Simulation summary

formula; space group; case; functional; E_f [eV/atom]; experimental value
Na5IO6; C2/m; -; r2SCAN; -1.46; -
MnAl5; R-3c, No. 167; NSP calculation; r2SCAN; -0.04; -
Mn12Ge5; I4/m, No. 87; -; r2SCAN; -0.13; -
LiMn2N3; Cmc21, No. 36; -; r2SCAN; -0.43; -
ordered Sr1.25Ca0.75Si; Pm, No. 6; -; r²SCAN+rVV10; -0.54; -
CuAu-type NiPt; -; -; OFR2; -0.10; Pt0.5Ni0.5 (alloy, Fm-3m): formation enthalpy -9.264 kJ/mol (298 K, solid solution, from solid Pt and Ni)
Mn3Co4Si; Im-3m, No. 229; -; r2SCAN; -0.28; -
SrTi2O5; Cmcm, No. 63; -; r²SCAN+U; -3.34; -
Pt5SnSi; P4/mmm, No. 123; -; r²SCAN+rVV10; -0.58; -
La2SbTe3; P4/nmm, No. 129; -; r²SCAN+rVV10; -1.56; -
Mg2NCl; R-3m; -; r2SCAN; -1.38; -
K2Mo2O7; P-1, No. 2; -; r²SCAN+U; -2.13; -